Computed values

We ran r2SCAN-D4//ωB97X-D3(BJ) on the ion-pair process e⁻ + Mo(C2H4)(CO) → [Mo(CO)]⁻ + [C2H4]⁺ + e⁻ (gas phase) (remark: not checked against measurements; a ground state's spin is unsure) and found that its thermodynamic threshold energy at 0 K is 11.12 eV. We ran r2SCAN+rVV10 on rev-vdW-DF2 geometries on an ordered monolayer of the phosphonic acid C2H7O3P (R-PO(OH)2 → RPO3H* + ½ H2, R = ethyl) on bare (100)-oriented copper surface (remark: not checked against measurements; a small difference, which magnifies errors) and found that its ΔE_rxn per additional molecule for a coverage change from 3.94 to 4.51 nm⁻² (exothermic if negative) is -2.5 eV. When the gas-phase reaction TaF4(OtBu) → TaF4(OH) + Me2C=CH2 is calculated with transition-state theory on PBE0-D3(BJ) (remark: not checked against measurements), the log10[k∞(200 °C)/s⁻¹] is -2.4, the log10[k∞(300 °C)/s⁻¹] is 0.5 and the log10[k∞(400 °C)/s⁻¹] is 2.6. We ran DD-PBE0 on the N_O defect in a-In-Ga-Zn-O with a cation ratio of In:Ga:Zn = 3:2:1 (at an O site originally bonded to Ga at 1.98 Å, Ga at 2.11 Å, In at 2.12 Å, In at 2.19 Å) (remark: a learned potential made the glass; not checked against measurements, and a related check on crystals missed; a single hole may be bound too weakly; one site in one model) and found that its effective Hubbard correlation energy U of the defect is 0.11 eV. We ran DFT-r2SCAN on the fluorine-on-oxygen substitutional defect in InGaZnO4 (amorphous, 270 K/ps cooling) (at an O site originally bonded to Ga at 1.88 Å, In at 2.18 Å, Ga at 2.22 Å, In at 2.30 Å, Fermi level at the conduction band minimum, against ½F2 and ½O2) (remark: a learned potential made the glass; not checked against measurements; one site in one model; may include the glass's own relaxation; in a larger cell the conduction band may take its electrons; includes a lasting rearrangement of the glass) and found that its E_f (q = -1) is 0.26 eV. We ran ωB97M-V/SMD//B3LYP-D4 on the second transition state in the aqueous oxidation of the Si-Si bond of Si(SiH3)F2-SiH3 (a cluster model of silicon) by H2O2 (3 further explicit waters, etchant at 1 mol/L, multistep oxidation; at this point: Si-O forms, Si-Si breaks, O-O breaks and H transfer) and found that its bond order (Wiberg) of the Si–Si linkage to the departing fragment is 0.72, its intrinsic atomic orbital partial charge on the central silicon atom is 1.26 e and its IAO charge q(Si) of the leaving atom is 0.27 e. We ran rev-vdW-DF2//r2SCAN+rVV10 on AlHMe2 adsorbed on Si(100)-(2×1), with one OH and one H on each dimer, and every OH on the same side of the row (coverage 0.85 per nm², intact) (remark: not checked against measurements; counts from the monomer, though the vapour can be largely dimers) and found that its adsorption energy, defined as E(adsorbate/surface) − E(surface) − E(free adsorbate) is -1.32 eV. We ran DD-RSH-CAM on the Ru interstitial in rhombohedral yttrium oxyfluoride (R-3m) (remark: a lower state may be missing; less sure for a partly filled d or f shell; the host's gap may be too wide; this method missed its lab check) and found that its (2+/3+) level relative to the valence band maximum is 3.14 eV, its (2+/3+) level's depth below the conduction band minimum is 5.38 eV, its (+/2+) level relative to the valence band maximum is 5.17 eV, its (+/2+) level's depth below the conduction band minimum is 3.36 eV, its (0/+) level relative to the valence band maximum is 5.87 eV and its (0/+) level's depth below the conduction band minimum is 2.66 eV. When *Co(CO)2 → *Co(CO) + *CO on the Si-terminated (111) facet of CoSi2 is calculated with r2SCAN+rVV10//rev-vdW-DF2 (remark: this method puts whole depositions too far uphill), the surface reaction energy ΔE, each adsorbate in its own cell is -0.49 eV. When one He atom in SiO2 (amorphous, densified) (at one cell's bottleneck, in a ring of 8 Si and 8 O atoms, centred 1.93 Å from the nearest atom of the undisturbed glass, closest contact He to O 2.23 Å) is calculated with rev-vdW-DF2 on r2SCAN+rVV10 geometries (remark: not checked against measurements; the glass is a bond-switching model), the ETS − E_gas for permeation (TS: highest point of the easiest path through the glass, gas: free-gas reference state) is 0.53 eV and the percolation barrier for diffusion through the glass, measured from the deepest site is 0.55 eV. When the reactant complex of the gas-phase reaction MoH2Cp2 + Si(OH)(NH2)3 → MoH2(OSi(NH2)3)Cp + CpH (singlet; second reactant: a molecular model of a silanol on nitride; surface modeled: silicon nitride) is calculated with PW6B95-D3(BJ)//ωB97X-D3(BJ) (remark: not checked against measurements), the enthalpy relative to the separated reactants at 298 K is -35.7 kJ/mol. We ran a collision-limit estimate on CCSD(T)//PBE0-D3(BJ) on the gas-phase reaction MnCp(vtms)(CO)2 → MnCp(CO)2 + SiMe3(vinyl) (vtms: vinyltrimethylsilane) (remark: not checked against measurements; a ground state's spin is unsure) and found that its log₁₀ of the upper-bound high-pressure-limit rate coefficient in s⁻¹ at 200 °C is 2.9, its log₁₀ of the upper-bound high-pressure-limit rate coefficient in s⁻¹ at 300 °C is 6.1 and its log₁₀ of the upper-bound high-pressure-limit rate coefficient in s⁻¹ at 400 °C is 8.3.